Calculated properties

## shorted metal-ferroelectric-metal structure of Pca2_1 ZrO2(001) with Nb(110) as top and bottom electrodes, abrupt single-domain model, 8 cation planes across the film, bcc Nb lattice-matched to the film by strain, cubic fluorite as the polarization reference
PBEsol on r2SCAN+rVV10 geometries results
remark: the same calculation in r2SCAN+rVV10 missed its lab check; includes any change in the interface's bonding
electron barrier change ΔΦn upon polarization switching (away from the electrode minus toward it): 0.16 eV

## oxygen vacancy with incorporated nitrogen near the interface between amorphous ZrO2 and the amorphous SiO2 beneath it, 0.3 Å from interface 1 on the amorphous ZrO2 side
DFT-r2SCAN results
remark: one site in one model; a metastable level in HSE06; the glass itself may hold the carrier; the same calculation in HSE06 missed its lab check
(+1/0) charge transition level above the VBM of amorphous ZrO2: 0.86 eV
(0/-1) charge transition level above the VBM of amorphous ZrO2: 0.98 eV

## (V_O + N) near the interface of monolayer WS2 with an overlying amorphous HfO2 film, 1.1 Å from interface 1 on the amorphous HfO2 side
HSE06+D3(BJ) results
remark: one site in one model; this method missed its lab check
ε(+1/-1) − E_VBM (monolayer WS2): 1.65 eV

## amorphous fluorinated silicon oxide (SiOF) with 7 at.% fluorine (simulation cell Si36F8O68), reaction Si-O + HBr → Si-Br + H-O of one molecule with one Si-O bond, attack on Si bonded to 1 F and 3 O, at one 1.62 Å bond chosen for a low-energy TS, the leaving O linking 2 Si at 122°
rev-vdW-DF2 on r2SCAN+rVV10 geometries results
remark: barely checked against measurements; the glass is a bond-switching model; probably about 0.2 eV too low, to judge by coupled cluster on molecules; the attacked bond doesn't fully break
saddle-point energy (isolated molecule + pristine glass taken as zero): 0.99 eV
ETS − E(lowest state of the molecule beside the bond): 0.87 eV

## shorted metal-ferroelectric-metal structure of Pca2_1 ZrO2(001) with W(110) as top and bottom electrodes, 8 cation planes thick, bcc W strained to fit the film, abrupt single-domain model, polarization counted from cubic fluorite, with 1/2 O added and 1/2 H added for each outermost cation at its top interface, polarized toward the top interface, at the interface that the polarization points toward
r2SCAN+rVV10 results
remark: not checked against measurements
areal density of H(film)–W(electrode) contacts: 5.0 per nm²
closest H(film)···W(electrode) contact: 1.77 angstrom
interatomic distance averaged over H(film)···W(electrode) contacts: 1.91 angstrom
areal density of O(film)–W(electrode) contacts: 18.8 per nm²
closest O(film)···W(electrode) contact: 2.02 angstrom
interatomic distance averaged over O(film)···W(electrode) contacts: 2.16 angstrom

## amorphous oxide with a metal composition of In:Ga:Zn = 4:1:1, In atom (bonded to 5 O; to 6 O without the defect; 2.89 Å from the defect) at an O vacancy holding one H (charge +1; as H on metal; the missing O was bonded to 3 In; nearest metals In at 2.1 Å, In at 2.2 Å, In at 2.9 Å, In at 3.7 Å and In at 3.7 Å)
HSE06 on r2SCAN geometries results
remark: such values missed their lab check, which had only other elements; a learned potential made the glass
¹¹⁵In nuclear quadrupole coupling constant (C_Q): -296 MHz

## oxidative addition Rh(CH2CHCH2)(CO)(g) + HF(g) → RhH(CH2CHCH2)F(CO)(g)
ωB97X-D3(BJ) results
Hirshfeld charge on Rh in the product: 0.40 e

## C vacancy near the interface of nitrided SiO2 on the polar faces of 4H-SiC, 5.8 Å into the 4H-SiC from interface 2, the C face, (000-1), of 4H-SiC against nitrided SiO2, at a site bonded to 4 Si
TASK results
remark: one site in one model; a metastable level in HSE06; the same calculation in HSE06 missed its lab check
trap energy ET − EV for the 0/-1 transition, with EV of 4H-SiC: 2.53 eV
trap energy ET − EV for the -1/-2 transition, with EV of 4H-SiC: 2.36 eV

## gas-phase conversion of Nb(N(CH3)2)5 to Nb(N(CH3)2)4(SiH3) by Si2H6 with elimination of SiH3N(CH3)2
PW6B95-D3(BJ)//ωB97X-D3(BJ) results
remark: not checked against measurements
enthalpy change of the reaction at 298 K: 5.1 kJ mol⁻¹

## wurtzite beryllium monoxide, migration of the Ga_Be–V_Be pair, path: the lowest for long-range travel within one plane, charge -1
DFT-r2SCAN results
remark: a rival form or path lies close; not checked against measurements
migration volume (positive if pressure raises the barrier): 2.6 Å3
strain derivative of the migration barrier for biaxial strain in the (001) plane (tensile positive): 16 meV/%
lower limit over orientations of the slope of hopping barrier versus tensile strain, uniaxial loading along [100]: 0 meV/%
max. dE_m/dε over orientations (uniaxial stress ∥ [100], tensile ε > 0): 15 meV/%

## (0001)-oriented β-Si3N4 with surface concentrations of 6.0 × 10¹⁴ NH2/cm² and 6.0 × 10¹⁴ NH/cm², Si atom (in C4H12N2Si; bonded to H and 2 N, and to N of the surface) of the adsorbed product of the step N-SiH(NMe2)2* + H → N-SiH(NMe2)(NMeCH2)* + H2 (earlier: SiH(NMe2)3 binds at N-H and loses NMe2 as HNMe2), areal coverage of 0.67 per square nanometer
PBEsol ΔSCF on r2SCAN+rVV10 geometries results
remark: its lab check passed, but had no case like this; the product may have lower forms
EB(Si 2p3/2) (adsorbate-free surface E_vac = 0, calibrated to one experimental line): 105.06 eV
Si 2p3/2 CLS relative to the substrate component: 0.51 eV

## amorphous oxide with a metal composition of In:Ga:Zn = 2:1:3, O atom (of a hydroxyl; neighbours Ga at 1.91 Å (which has 4 O), Zn at 2.23 Å (5 O), In at 2.30 Å (6 O); H at 1.012 Å; 1.01 Å from the defect) at interstitial H (charge +1; as a hydroxyl; nearest metals Ga at 2.2 Å, Zn at 2.4 Å, Zn at 2.6 Å, Ga at 2.9 Å and In at 2.9 Å)
DFT-r2SCAN results
remark: not checked against measurements; a learned potential made the glass; without the cell's charged background, about 0.2 eV higher per unit of positive charge; with the core hole its sign may differ
O 1s binding energy shift in the initial-state approximation, relative to the O mean in the pristine film: 1.20 eV
initial-state chemical shift of the O 1s XPS binding energy from the same atom's defect-free value: 1.52 eV

## SiH2I2* → SiH2I* + I* on Si-terminated C54-TiSi2(111) with 10.3 Cl/nm² preadsorbed, in-plane cell area 1.36 nm²
harmonic transition-state theory on rev-vdW-DF2 results
remark: this method missed its lab check on clean surfaces' barriers; the layer has a lower arrangement that the search missed; the barrier may be too high, as the path starts above the reactants' lowest state; the surface itself rearranges; counts from the reactant's rearranged layer; the top may be too high, as its layer is in a higher form than the reactant's; may include a further rebuilding of the surface; no saddle was found on the path
log10(reaction probability per collision from the gas) at 300 °C, site blocking by the layer ignored: -19.1

## gaseous ZnEt(nBu), name: butyl(ethyl)zinc
binary-encounter-Bethe (BEB) theory on G0W0 levels//ωB97X-D3(BJ) results
remark: not checked against measurements
total ionisation cross section σ_ion for 70 eV electrons: 21.1 Å²
total ionisation cross section σ_ion for 100 eV electrons: 20.7 Å²
total ionisation cross section σ_ion for 200 eV electrons: 16.8 Å²
total ionisation cross section σ_ion for 500 eV electrons: 10.2 Å²
total ionisation cross section σ_ion for 1000 eV electrons: 6.31 Å²

## cubic SrTiO3 (Pm-3m) containing 1.0×10²¹ cm⁻³ substitutional F on O sites (2.08% site fraction), non-SOC calculation, ordered array of neutral impurities, host at its undoped r2SCAN lattice constants
TASK on r2SCAN geometries results
remark: not checked against measurements
calculated undoped host band gap: 2.707 eV

## amorphous oxide with a metal composition of In:Ga:Zn = 2:3:1, O atom (neighbours Ga at 1.80 Å (which has 4 O), Ga at 1.89 Å (4 O), Zn at 2.14 Å (5 O)), melt-quench model no. 7, without defects
r2SCAN ΔSCF results
remark: not checked against measurements; a learned potential made the glass
ΔBE(O 1s) relative to the O mean in the defect-free film: -0.44 eV